Relaxed structures from a DFT study of Zn on Al's site at the Al core of the 30° Shockley partial in AlAs (F-43m)

They can include metastable forms and reference structures, such as a clean host or a free molecule. Learned potentials proposed many of the starting structures, and made any amorphous part.

The defect in the dipole's cell (Al287As288Zn, charge -1), relaxed in r2SCAN:
576
Lattice="21.4726 -19.6914 0.9582 20.3661 19.6914 -0.876 0 0 16.0645" pbc="T T T"
As 12.513 9.422 -0.377
Al 14.852 10.232 -0.254
Al 28.77 10.237 -0.313
As 17.218 6.142 -0.205
As 24.189 6.13 -0.176
Al 26.508 6.937 -0.222
Al 19.545 6.951 -0.172
As 19.515 9.409 -0.186
As 26.466 9.398 -0.234
Al 21.838 10.221 -0.181
As 14.878 12.694 -0.228
Al 17.211 13.512 -0.153
Al 24.15 13.497 -0.176
Al 17.287 3.688 -0.139
Al 24.258 3.672 -0.117
As 21.836 12.682 -0.145
As 17.276 15.97 -0.063
As 24.171 15.957 -0.1
Al 15.238 0.417 0.038
Al 22.068 0.4 0.028
Al 19.607 16.807 -0.041
As 12.993 -0.459 0.126
Al 26.91 -2.855 0.224
Al 13.014 -2.924 0.28
As 29.342 -6.949 0.382
As 31.694 -3.594 0.371
Al 10.743 -6.311 0.466
Al 31.671 -6.074 0.474
As 10.778 -3.897 0.47
As 8.399 -7.01 0.591
Al 6.102 -2.9 0.711
Al 34.052 -2.814 0.826
As 6.151 -0.425 0.85
Al 3.911 0.446 0.958
As 41.281 -0.422 1.065
Al 38.977 0.411 1.13
As 34.213 -0.38 1.221
As 4.237 2.889 1.207
Al 6.596 3.69 1.273
As 6.654 6.151 1.373
Al 34.519 3.734 1.468
As 34.581 6.193 1.518
As 32.236 3.029 1.644
Al 8.999 6.941 1.554
Al 11.347 10.271 1.609
As 11.44 2.822 1.665
As 13.707 6.142 1.708
Al 29.971 7.003 1.683
As 29.934 9.457 1.67
As 9.597 -0.613 1.756
Al 13.764 3.683 1.784
As 20.709 6.133 1.843
As 27.671 6.134 1.772
Al 23.031 6.943 1.834
Al 16.041 6.956 1.79
As 16.023 9.415 1.767
As 22.995 9.403 1.823
Al 18.353 10.229 1.821
Al 25.313 10.213 1.784
As 25.3 12.673 1.814
As 30.082 -0.42 1.927
As 18.457 2.862 1.891
As 25.418 2.86 1.89
Al 20.778 3.675 1.903
Al 27.74 3.664 1.86
As 18.366 12.689 1.857
Al 20.689 13.509 1.873
Al 23.059 16.804 1.936
As 23.253 -0.422 2.037
Al 25.563 0.406 2.007
As 20.741 15.97 1.96
As 16.304 -0.414 2.101
Al 11.786 0.406 2.054
Al 18.608 0.409 2.053
As 18.759 -16.817 2.209
Al 21.07 -15.987 2.17
As 21.142 -13.526 2.247
Al 21.137 -6.149 2.25
As 21.078 -3.692 2.179
Al 16.437 -2.872 2.21
Al 23.396 -2.874 2.182
Al 16.514 -12.696 2.309
Al 23.463 -12.707 2.255
As 16.53 -10.236 2.333
As 23.49 -10.246 2.282
Al 18.84 -9.424 2.286
Al 25.817 -9.428 2.325
As 18.821 -6.965 2.268
As 25.811 -6.969 2.296
As 14.138 -3.706 2.308
As 28.099 -3.687 2.271
Al 30.422 -2.814 2.306
Al 32.216 0.697 2.298
Al 14.179 -6.167 2.351
Al 28.14 -6.142 2.366
Al 9.564 -3.016 2.397
As 30.496 -10.274 2.468
Al 11.891 -9.457 2.469
As 11.879 -7.003 2.497
As 32.84 -6.944 2.513
Al 7.241 -6.207 2.613
Al 35.185 -6.156 2.729
As 7.254 -3.754 2.668
Al 7.502 0.417 2.737
As 35.241 -3.7 2.816
Al 37.592 -2.881 2.911
As 2.844 -0.422 2.975
Al 0.551 0.42 3.033
As 37.815 -0.428 3.113
Al 35.506 0.379 3.215
As 7.819 2.828 3.266
As 35.656 2.858 3.444
Al 33.402 6.992 3.542
Al 10.188 3.596 3.606
As 10.182 6.079 3.591
As 12.513 9.419 3.641
Zn 31.141 3.842 3.681
As 31.103 6.259 3.663
Al 12.512 6.945 3.694
Al 28.785 10.241 3.699
As 14.943 2.858 3.831
As 28.895 2.856 3.834
As 17.213 6.134 3.812
As 24.196 6.133 3.839
Al 19.542 6.948 3.845
Al 26.516 6.947 3.782
As 19.517 9.408 3.83
As 26.475 9.41 3.78
Al 14.849 10.236 3.764
Al 21.841 10.224 3.835
As 14.869 12.7 3.792
Al 24.166 13.507 3.839
As 21.947 2.858 3.92
Al 17.277 3.676 3.882
Al 24.261 3.672 3.894
As 21.848 12.687 3.869
Al 17.203 13.513 3.867
As 24.219 15.974 3.914
As 26.681 -0.432 4.046
Al 22.095 0.403 4.034
Al 28.976 0.411 3.962
As 17.258 15.972 3.961
Al 19.588 16.805 3.979
As 19.794 -0.419 4.053
Al 15.083 0.41 4.076
As 22.224 -16.81 4.171
Al 17.586 -16 4.231
Al 24.551 -15.981 4.181
As 17.607 -3.694 4.213
As 24.57 -3.701 4.212
Al 19.914 -2.873 4.179
Al 26.893 -2.87 4.245
As 12.746 -0.427 4.19
As 17.664 -13.532 4.3
As 24.627 -13.521 4.266
Al 19.975 -12.71 4.263
Al 26.959 -12.704 4.33
As 19.998 -10.247 4.291
As 26.995 -10.24 4.346
Al 22.317 -9.429 4.287
As 15.355 -6.971 4.343
As 22.303 -6.97 4.267
Al 17.662 -6.151 4.278
Al 24.627 -6.155 4.29
Al 12.956 -2.883 4.301
As 13.075 -10.249 4.442
Al 15.372 -9.427 4.352
As 29.345 -6.944 4.398
As 31.707 -3.586 4.38
Al 29.331 -9.418 4.451
Al 10.689 -6.151 4.489
Al 31.675 -6.069 4.487
As 10.644 -3.657 4.501
As 8.393 -6.993 4.609
Al 6.174 -2.898 4.722
Al 34.087 -2.846 4.83
As 6.438 -0.431 4.816
Al 4.096 0.415 4.943
Al 32.291 0.688 4.89
As 41.214 -0.422 5.094
Al 38.914 0.414 5.163
As 4.268 2.872 5.214
As 34.426 -0.45 5.26
Al 6.614 3.68 5.271
As 6.663 6.144 5.377
Al 34.537 3.74 5.483
As 34.587 6.196 5.525
Al 9.004 6.941 5.563
Al 11.347 10.274 5.624
As 11.396 2.792 5.705
As 32.275 2.991 5.653
As 13.695 6.123 5.729
Al 29.965 7.013 5.661
As 29.932 9.464 5.703
Al 13.74 3.657 5.809
Al 27.72 3.668 5.793
As 27.667 6.139 5.782
Al 16.032 6.946 5.806
Al 23.033 6.942 5.846
As 16.02 9.408 5.78
As 22.994 9.401 5.838
Al 18.351 10.225 5.835
Al 25.312 10.208 5.798
As 25.295 12.667 5.836
As 18.462 2.862 5.905
As 25.406 2.859 5.913
Al 20.782 3.675 5.918
As 20.711 6.132 5.858
As 18.368 12.685 5.868
Al 20.691 13.508 5.884
Al 23.065 16.809 5.937
As 30.274 -0.361 5.95
Al 18.623 0.408 6.037
Al 25.529 0.404 6.031
As 20.747 15.97 5.964
As 16.324 -0.421 6.054
As 23.229 -0.426 6.067
As 18.745 -16.815 6.224
Al 21.06 -15.986 6.187
As 21.074 -3.694 6.203
Al 16.438 -2.877 6.209
Al 23.391 -2.877 6.202
As 21.137 -13.524 6.263
Al 16.519 -12.694 6.323
Al 23.458 -12.699 6.272
As 23.491 -10.239 6.298
Al 18.841 -9.423 6.305
Al 25.819 -9.421 6.343
As 18.819 -6.964 6.29
As 25.819 -6.96 6.312
Al 21.135 -6.151 6.27
As 14.14 -3.714 6.286
As 28.122 -3.668 6.282
Al 30.449 -2.781 6.313
Al 11.656 0.391 6.272
As 16.531 -10.235 6.354
Al 11.89 -9.461 6.444
As 11.882 -7.009 6.444
Al 14.183 -6.173 6.35
Al 28.15 -6.128 6.381
As 30.497 -10.274 6.481
As 32.837 -6.942 6.53
Al 7.236 -6.219 6.641
Al 9.536 -3.012 6.634
As 7.231 -3.77 6.723
Al 35.18 -6.154 6.756
As 35.228 -3.696 6.858
Al 37.577 -2.874 6.938
As 2.873 -0.414 6.919
Al 0.572 0.421 7
Al 7.368 0.442 6.959
As 37.77 -0.418 7.174
As 9.54 -0.604 7.257
Al 35.465 0.439 7.298
As 7.781 2.863 7.303
As 35.673 2.895 7.472
Al 33.419 6.992 7.546
Al 10.165 3.614 7.636
Al 31.141 3.739 7.645
As 10.174 6.092 7.609
As 31.107 6.201 7.66
Al 12.508 6.948 7.71
As 12.513 9.422 7.656
Al 28.769 10.237 7.719
As 14.965 2.86 7.844
As 28.857 2.886 7.825
As 17.218 6.142 7.827
Al 26.508 6.937 7.792
As 19.516 9.409 7.846
As 26.466 9.399 7.798
Al 14.852 10.232 7.779
Al 21.838 10.221 7.85
As 14.879 12.693 7.805
Al 29.034 0.439 7.903
As 21.941 2.855 7.941
Al 17.287 3.687 7.894
Al 24.256 3.671 7.914
As 24.189 6.13 7.857
Al 19.545 6.951 7.859
As 21.836 12.681 7.886
Al 17.211 13.512 7.879
Al 24.151 13.497 7.855
As 24.171 15.957 7.932
As 26.728 -0.41 8.031
As 17.277 15.971 7.968
Al 19.608 16.807 7.991
As 19.756 -0.417 8.079
Al 15.238 0.417 8.07
Al 22.068 0.399 8.06
As 22.231 -16.81 8.177
Al 24.559 -15.983 8.184
As 17.588 -3.691 8.232
As 24.584 -3.69 8.226
Al 19.899 -2.872 8.197
As 12.993 -0.459 8.158
Al 17.608 -15.99 8.256
As 17.67 -13.525 8.318
As 24.63 -13.523 8.273
Al 19.98 -12.705 8.281
Al 26.964 -12.714 8.339
As 20.004 -10.243 8.308
Al 22.322 -9.425 8.305
As 22.311 -6.965 8.283
Al 17.648 -6.151 8.296
Al 24.634 -6.147 8.305
Al 13.014 -2.925 8.313
Al 26.909 -2.857 8.252
As 26.996 -10.248 8.36
Al 15.358 -9.43 8.368
As 15.336 -6.969 8.362
As 29.342 -6.949 8.415
As 31.691 -3.594 8.399
As 13.046 -10.237 8.456
Al 29.33 -9.423 8.466
Al 10.743 -6.311 8.497
Al 31.671 -6.074 8.505
As 10.778 -3.897 8.503
As 8.399 -7.01 8.628
Al 6.102 -2.9 8.743
Al 34.046 -2.814 8.858
As 6.151 -0.425 8.882
Al 3.912 0.446 8.989
As 41.284 -0.422 9.097
Al 38.981 0.412 9.16
As 4.238 2.889 9.239
As 34.213 -0.373 9.255
Al 6.596 3.691 9.304
As 6.654 6.151 9.405
Al 34.543 3.743 9.503
As 34.582 6.196 9.541
Al 9 6.941 9.586
Al 11.347 10.272 9.641
As 11.44 2.821 9.697
As 32.234 3.024 9.67
As 13.707 6.141 9.741
Al 29.96 6.999 9.679
As 29.936 9.45 9.708
As 9.597 -0.613 9.789
Al 13.763 3.683 9.816
As 27.664 6.14 9.801
Al 16.041 6.956 9.822
As 16.024 9.415 9.799
Al 25.311 10.213 9.813
As 25.299 12.673 9.847
As 30.079 -0.426 9.948
As 18.455 2.861 9.925
As 25.422 2.859 9.926
Al 20.776 3.676 9.937
Al 27.732 3.676 9.853
As 20.708 6.133 9.875
Al 23.03 6.945 9.864
As 22.994 9.404 9.855
Al 18.353 10.229 9.852
As 18.366 12.689 9.889
Al 20.689 13.509 9.905
Al 25.565 0.403 10.034
As 20.742 15.97 9.991
Al 23.06 16.804 9.968
As 16.303 -0.415 10.133
As 23.256 -0.421 10.07
Al 11.786 0.406 10.086
Al 18.608 0.408 10.086
As 18.767 -16.817 10.241
Al 21.077 -15.986 10.202
As 21.079 -3.691 10.212
Al 16.436 -2.873 10.242
Al 23.398 -2.874 10.214
As 21.144 -13.525 10.279
Al 16.521 -12.695 10.338
Al 23.464 -12.706 10.287
As 23.491 -10.245 10.315
Al 18.84 -9.424 10.318
As 18.821 -6.965 10.3
As 25.812 -6.968 10.328
Al 21.137 -6.149 10.282
As 14.138 -3.708 10.341
As 28.099 -3.686 10.302
Al 30.423 -2.823 10.337
Al 32.213 0.673 10.334
As 16.528 -10.237 10.364
Al 25.818 -9.427 10.357
Al 14.178 -6.17 10.383
Al 28.14 -6.141 10.398
Al 9.564 -3.016 10.429
As 30.496 -10.273 10.5
Al 11.893 -9.459 10.494
As 11.879 -7.006 10.529
As 32.84 -6.942 10.545
Al 7.239 -6.205 10.647
As 7.253 -3.752 10.702
Al 35.185 -6.154 10.76
As 35.241 -3.695 10.847
Al 7.501 0.418 10.769
Al 37.594 -2.883 10.942
As 2.846 -0.422 11.007
As 37.821 -0.429 11.145
Al 0.553 0.42 11.065
Al 35.516 0.376 11.245
As 7.819 2.828 11.298
As 35.668 2.857 11.474
Al 10.188 3.596 11.638
As 10.182 6.079 11.623
Al 33.431 6.988 11.573
Al 31.148 3.825 11.708
As 31.099 6.259 11.694
Al 12.512 6.945 11.726
As 12.514 9.42 11.673
Al 28.782 10.24 11.731
As 17.212 6.134 11.845
Al 26.51 6.951 11.814
As 26.472 9.412 11.812
Al 14.85 10.237 11.796
As 14.87 12.7 11.822
As 14.941 2.858 11.864
As 28.888 2.862 11.859
Al 17.275 3.676 11.914
Al 24.262 3.675 11.927
As 24.194 6.134 11.871
Al 19.541 6.948 11.877
As 19.516 9.408 11.862
Al 21.84 10.225 11.867
As 21.847 12.687 11.902
Al 17.204 13.513 11.899
Al 24.165 13.507 11.871
As 24.218 15.974 11.946
Al 28.998 0.386 11.997
As 21.949 2.858 11.952
As 17.26 15.972 11.993
Al 19.589 16.804 12.011
As 19.794 -0.419 12.086
As 26.69 -0.418 12.079
Al 15.082 0.409 12.108
Al 22.095 0.403 12.067
As 22.228 -16.81 12.204
Al 24.554 -15.98 12.213
As 17.606 -3.697 12.246
As 24.576 -3.695 12.245
Al 19.913 -2.874 12.212
As 12.745 -0.428 12.223
Al 17.601 -15.997 12.261
As 17.667 -13.53 12.332
As 24.628 -13.52 12.298
Al 19.979 -12.708 12.295
As 19.999 -10.244 12.323
Al 22.319 -9.426 12.319
As 22.305 -6.967 12.299
Al 17.66 -6.155 12.311
Al 24.63 -6.151 12.323
Al 12.956 -2.884 12.333
Al 26.9 -2.864 12.279
Al 26.96 -12.703 12.362
As 26.996 -10.239 12.379
Al 15.371 -9.434 12.385
As 15.352 -6.977 12.375
As 29.346 -6.943 12.43
As 31.707 -3.585 12.414
As 13.067 -10.257 12.474
Al 29.331 -9.418 12.484
Al 10.688 -6.153 12.521
Al 31.677 -6.07 12.519
As 10.644 -3.658 12.534
As 8.393 -6.994 12.641
Al 6.173 -2.896 12.755
As 6.438 -0.429 12.849
Al 34.086 -2.845 12.861
Al 32.286 0.671 12.922
Al 4.096 0.415 12.976
As 41.217 -0.423 13.125
Al 38.919 0.414 13.197
As 4.269 2.873 13.247
As 34.427 -0.441 13.291
Al 6.614 3.68 13.304
As 6.664 6.144 13.41
Al 34.568 3.748 13.51
As 34.591 6.199 13.565
Al 9.004 6.941 13.595
As 11.395 2.791 13.738
As 32.279 3.001 13.682
Al 29.955 7.01 13.728
As 29.934 9.458 13.729
Al 11.347 10.273 13.656
Al 13.739 3.657 13.842
As 13.695 6.123 13.761
As 27.659 6.145 13.817
Al 16.032 6.946 13.838
As 16.02 9.408 13.812
Al 25.31 10.209 13.833
As 18.461 2.861 13.936
As 25.413 2.86 13.94
Al 20.781 3.675 13.95
Al 27.723 3.682 13.86
As 20.711 6.133 13.89
Al 23.032 6.943 13.88
As 22.993 9.402 13.871
Al 18.351 10.225 13.867
As 18.367 12.685 13.901
As 25.294 12.667 13.868
Al 20.691 13.508 13.917
As 30.279 -0.359 13.996
As 20.746 15.97 13.997
Al 23.064 16.809 13.969
As 16.324 -0.421 14.086
As 23.232 -0.423 14.098
Al 18.622 0.408 14.069
Al 25.533 0.404 14.07
Al 21.065 -15.985 14.218
As 21.076 -3.693 14.235
Al 16.437 -2.878 14.241
Al 23.393 -2.875 14.235
As 18.751 -16.815 14.255
As 21.139 -13.523 14.296
Al 23.459 -12.698 14.304
As 23.492 -10.237 14.33
Al 18.841 -9.423 14.338
As 18.819 -6.964 14.323
As 25.82 -6.958 14.344
Al 21.136 -6.15 14.302
As 14.139 -3.715 14.318
As 28.124 -3.663 14.316
Al 11.655 0.391 14.305
Al 16.527 -12.692 14.357
As 16.53 -10.234 14.387
Al 25.82 -9.42 14.376
Al 14.183 -6.175 14.383
Al 28.151 -6.126 14.414
Al 30.455 -2.786 14.352
As 30.498 -10.274 14.514
Al 11.893 -9.462 14.483
As 11.881 -7.011 14.476
As 32.837 -6.941 14.563
Al 7.235 -6.217 14.672
Al 9.536 -3.012 14.666
Al 35.181 -6.154 14.786
As 7.23 -3.769 14.755
As 35.229 -3.696 14.888
Al 37.579 -2.876 14.97
As 2.873 -0.414 14.951
Al 0.572 0.421 15.034
Al 7.368 0.443 14.992
As 37.773 -0.419 15.204
As 9.54 -0.604 15.289
Al 35.468 0.435 15.34
As 7.781 2.863 15.336
As 35.672 2.892 15.503
As 10.174 6.092 15.642
Al 33.42 6.992 15.596
Al 10.165 3.614 15.669
Al 31.143 3.742 15.719
As 31.107 6.203 15.707
Al 12.508 6.948 15.742
As 14.965 2.861 15.876
As 28.858 2.889 15.873
Al 29.036 0.443 15.955
As 21.942 2.855 15.969
As 19.757 -0.417 16.11
As 26.729 -0.408 16.067
As 22.23 -16.81 16.211
Al 24.559 -15.983 16.217
Al 19.899 -2.872 16.229
Al 17.607 -15.991 16.284
As 24.629 -13.523 16.305
Al 19.98 -12.705 16.314
As 20.004 -10.243 16.34
Al 22.322 -9.424 16.337
As 22.311 -6.965 16.315
Al 17.648 -6.151 16.329
Al 24.635 -6.146 16.338
As 17.588 -3.691 16.264
As 24.585 -3.689 16.259
As 17.67 -13.526 16.353
Al 26.964 -12.714 16.371
As 26.996 -10.248 16.392
Al 15.358 -9.43 16.404
As 15.336 -6.969 16.395
As 13.046 -10.236 16.492
Al 29.33 -9.423 16.498
